{"compound": "Ta at the (101̄1)[12̄10] symmetric tilt grain boundary of hcp Ru", "system": "on a Ru site at a distance of 1.9 Å from the grain boundary plane, 1 solute atom per 0.66 nm² of boundary", "method": "r2SCAN", "remark": "this method missed its lab check", "E_seg relative to a substitutional site in bulk Ru (negative if bound) [eV]": -0.03}